short-circuited Pt(111)/wurtzite AlN(0001)/Pt(111) capacitor, 8 cation planes thick, fcc Pt strained to fit the film, abrupt single-domain model, with 1/3 H added for each outermost cation at its top interface, polarized away from the top interface, at the interface that the polarization points toward by r²SCAN+rVV10 (remark: not checked against measurements; an electrode reconstructed) → 2D density of Al(film)···Pt(electrode) close contacts 28.0 per nm², min. contact length (film Al to electrode Pt) 2.48 Å, interatomic distance averaged over Al(film)···Pt(electrode) contacts 2.73 Å